Computed values

Crystal  Symmetry  System  Theory  Remark  Result
MnIn2SnO6  R3  neutral hydrogen in an interstitial position (H_i), supercell of 40 atoms  DFT (PBEsol)  -  largest atomic shift in the host crystal 0.218 Å
MgLaSn  P6_3/mmc  neutral magnesium-on-tin antisite defect (MgSn), supercell of 36 atoms  r2SCAN+D3(BJ)  -  mean density of states in a window of roughly ±0.4 eV centred on EF 0.514 states/eV per atom
TiRh2Si  I4/mmm  neutral silicon-on-rhodium antisite defect (SiRh), 32-atom supercell, elemental reference states  SevenNet-l3i5 (machine-learned potential)  -  defect formation energy 1.04 eV
silver indium telluride  I-42d  molybdenum-for-silver substitution (MoAg), doped with 10% molybdenum  r2SCAN meta-GGA  doubtful: the run may have ended in a false, metastable or unconverged electronic or spin state  doped-site bond distance d_avg, averaged over the 4 nearest neighbours 2.632 Å; volumetric strain based on volume per atom 0.268 %
LiAgSO4  I-4  -  MACE-MPA-0 (machine-learned potential)  -  mean atomic volume 14.8 Å3/atom
A15 trichromium silicide  -  sodium-for-silicon substitution (NaSi), substituted fraction x = 1/8  MS1  -  mean density of states in a window of roughly ±0.4 eV centred on EF 0.671 states/eV per atom
Cr5MoGe2  P-4m2  -  OFR2  doubtful: it includes the strain energy of another functional's geometry  ΔEf -0.06 eV per atom
CoTi2S4  C2/m  (010) surface, 5.0 Å film  r2SCAN meta-GGA  -  calculated band gap 0.00 eV
In5Ga3Se5S3  Cm  Cd substituting for In (site 3 of 5), 20% Cd  r2SCAN+rVV10  -  calculated largest spacing between adjacent energy levels near the Fermi level 0.410 eV; calculated highest occupied to lowest unoccupied eigenvalue gap 0.000 eV
(010)-oriented Pd2B surface  Pnnm  12.7 Å thick layer  SG4  -  mean density of states in a window of roughly ±0.2 eV centred on EF 0.303 states/eV per atom
(100)-oriented Hf4RhPd surface  Cmmm  9.2 Å thick layer  PET-MAD-S 1.6 (machine-learned potential)  -  surface energy 2.01 J m⁻²
ordered Hg0.4Zn0.6Se0.6Te0.4  Cm  indium-for-zinc substitution (InZn) (site 1 of 3), substituted fraction x = 1/9  PET-OMat-S+D3(BJ) (machine-learned potential)  -  energy of substitution 0.45 eV
1T-palladium diselenide  -  -  rMS-RPBEl  -  mean density of states in a window of roughly ±0.4 eV centred on EF 0.372 states/eV per atom
RbK2SbBr6  R3  Te substituting for Br (site 2 of 2), 1 in 18  mTASK  -  M_tot per cell 1 μ_B; largest atomic spin magnetic moment 0.508 μ_B
manganese tetrachloride  P2/c  -  r2SCAN meta-GGA  -  calculated largest spacing between adjacent energy levels near the Fermi level 1.087 eV; calculated highest occupied to lowest unoccupied eigenvalue gap 1.087 eV
(100)-oriented Sr3AsSb surface  Pmmn  9.5 Å thick layer  r2SCAN meta-GGA  -  IP 3.11 eV
delta′-Ti2N  I41/amd  W substituting for Ti, 1 in 20  r2SCAN+SOC  -  mean density of states in a window of roughly ±0.4 eV centred on EF 0.481 states/eV per atom
Sr3MgIn2  -  (110) film, about 9 Å thick  HSE06 hybrid DFT  -  mean density of states in a window of roughly ±0.2 eV centred on EF 0.803 states/eV per atom
Ta2MoN3  P-6m2  -  revTPSS  -  mean density of states in a window of roughly ±0.4 eV centred on EF 0.343 states/eV per atom
ordered Al0.375Ga0.625As0.875Sb0.125  Pm  -  HSE06 hybrid DFT  -  calculated band gap 1.12 eV
YRhZn  -  (10-10) slab, film thickness ~12 Å, plane indexed on the ordered lattice, Co replacing the outermost Rh atoms  DFT (PBEsol)  -  mean NN distance 2.615 Å; out-of-plane distance between the outermost atoms 10.68 Å; first-neighbor distance from a substitutional site to the film's host atoms 2.450 Å
ZrWMo2S8  P3m1  iron-for-molybdenum substitution (FeMo) (site 2 of 2), substituted fraction x = 1/8  HSE06 hybrid DFT  -  mean density of states in a window of roughly ±0.4 eV centred on EF 0.141 states/eV per atom; spin polarisation in the vicinity of the Fermi level 38.68 %; M_tot per cell 2.08 μ_B; largest atomic spin magnetic moment 3.276 μ_B
VSnGe  P3_212  -  DFT (PBEsol)  -  mean atomic volume 16.7 Å3/atom
Bi2Ge3O9  P6_3/m  titanium-for-bismuth substitution (TiBi), substituted fraction x = 1/4  DFT-LDA  -  calculated largest spacing between adjacent energy levels near the Fermi level 2.603 eV; calculated highest occupied to lowest unoccupied eigenvalue gap 0.237 eV